Crystal & Space group & System & Functional & Remark & Result \\
\hline
reaction AlH2(Cp)* → AlH(Cp)* + H* on Al-terminated NiAl(100) & - & - & harmonic transition-state theory on rev-vdW-DF2 & this method missed its lab check on barriers & reactive sticking coefficient at 300 °C (log10) 0.0 \\
NbAl3 & I4/mmm & Zr impurity, rich limits from the elemental reference phases or the onset of spontaneous vacancy formation, neglecting secondary compound phases & optB86b-vdW on r2SCAN geometries & the same calculation in r2SCAN missed its lab check & Nb-rich equilibrium activation enthalpy of diffusion via V_Al, with its most stable site as the zero of energy 3.08 eV; equilibrium activation energy for diffusion by the Al vacancy mechanism, relative to its most stable site (Al-rich limit) 5.88 eV \\
one N2 molecule on free-standing pristine graphene & - & - & r2SCAN+rVV10 & r2SCAN+rVV10 missed its lab check on the few such cases measured & physisorption energy (negative if bound) -0.121 eV \\
wurtzite AlN alloyed with Mg and Sn at 25% and 25% of the cation sites, respectively & - & zero external stress, single Al24Mg12Sn12N48 SQS cell, concerted ferroelectric switching via layered hexagonal geometry & r2SCAN+rVV10 & - & transition-state cell volume normalized per cation site 22.76 Å3; c/a ratio at the saddle point 1.273; calculated band gap (at the transition state) 1.15 eV \\
amorphous gallium zinc oxide with an atomic Ga:Zn ratio of 5:1 & - & Ga atom (bonded to 4 O; 2.12 Å from the defect) at an O vacancy (charge +2; the missing O was bonded to 3 Ga; nearest metals Ga at 2.1 Å, Ga at 2.6 Å, Ga at 2.7 Å, Ga at 2.9 Å and Ga at 3.8 Å) & r2SCAN meta-GGA & not checked against measurements; a learned potential made the glass; includes a lasting rearrangement of the glass; without the cell's charged background, about 0.2 eV higher per unit of positive charge; with the core hole its sign may differ & initial-state Ga 1s core-level binding energy shift relative to the Ga average in the defect-free film 0.63 eV; change in the atom's initial-state Ga 1s binding energy on introducing the defect 0.41 eV \\
Q³ α-cristobalite SiO2(101) surface (4.9 SiOH nm⁻²) & - & band of the O-H stretch of weakly hydrogen-bonded OH bonded to Si (the higher in wavenumber of 2 such; 2 modes per cell) at the reacting site before the step Hf-O-H* + HfCl4 → Hf-O-HfCl3* + HCl (earlier: HfCl4 binds at O-H and loses Cl as HCl, then H2O replaces the grafted group's Cl with OH, releasing HCl (three times)), 1.6 nm² per periodic cell & rev-vdW-DF2 & - & average bond length for the stretching mode 0.976 Å \\
the aqueous cleavage of the Si-N bond of Si(NH2)2F-NHSiH3 (a cluster model of silicon nitride) by HF2⁻ & - & 6 further explicit waters, etchant at 1 mol/L, associative path & LC-ωPBE-D3(BJ)/SMD//B3LYP-D4 & this method missed its lab check; probably overstates the barrier, as another protonated group would leave first; another path, with a much lower barrier, may be taken instead; ωB97M-V's Si-N barriers are far below those from measured etch rates & ΔG‡(25 °C, largest rise from reactants or any earlier minimum, incl. off-path) 59.3 kJ/mol; log10 of the reaction rate per bond in 1/s from the Eyring equation at 25 °C with 1 M etchant 2.4 \\
mono-H-terminated Ge(110), one H per top-layer Ge & - & etch step (*Ge)(*GeH)GeCl2 + Cl(g) → (*GeH)GeCl3 + *Ge• (Cl• breaking the Ge-Ge back bond; once the site has reacted with 1 HCl), 1.36 nm² slab cell & rev-vdW-DF2//r2SCAN+rVV10 & not checked against measurements; without the halogen atom's spin-orbit coupling & reaction energy with the separated reactants as the zero of energy -2.72 eV \\
sublimation 1/4 Ag4(C10H17N2)4(s) → AgC10H17N2(g) (C10H17N2 has SMILES CC1(C)CC2CC(C)(C)[N-]C2=N1) & - & molecular crystal, space group Fddd, 2 formula units per primitive cell, an ordered model of a disordered crystal & rev-vdW-DF2 & this method missed its lab check on differences between like compounds; this functional's sublimation energies depend on the pseudopotentials & magnitude of the static lattice energy (vibrations neglected) 305.4 kJ/mol; enthalpy change on sublimation at 298 K 298.0 kJ/mol \\
H2O2 coadsorbed with EtCp on Ir(111) (EtCp preadsorbed at 1.9 nm⁻²) & - & slab cell with a surface area of 1.61 nm² & r2SCAN+rVV10//rev-vdW-DF2 & the same calculation in rev-vdW-DF2 missed its lab check on clean surfaces & adsorption energy E_ads (negative = bound) -0.89 eV \\
P_Si–H complex near the interface of HfO2/SiO2 on Si0.75Ge0.25(001) strained to Si & - & 2.1 Å into Si0.75Ge0.25 from interface 1 (top (001) face of Si0.75Ge0.25, in contact with SiO2) & HSE06 hybrid DFT & one site in one model; its depth differs with its charge & net spin moment, q = +1 1 Bohr magnetons; Hirshfeld spin on the main spin-bearing atom, Si, q = +1 0.49 Bohr magnetons \\
amorphous gallium zinc oxide with an atomic Ga:Zn ratio of 1:5 & - & hydroxyl's O at interstitial H (charge -1; with two electrons trapped on metals) & r2SCAN ΔSCF & a learned potential made the glass; some sites may ionize in a larger cell; most sites include a lasting rearrangement of the glass; most sites are probably less stable than at charge +1 & 1σ width of the O 1s core-level shift (CLS) distribution for 30 sites 0.43 eV \\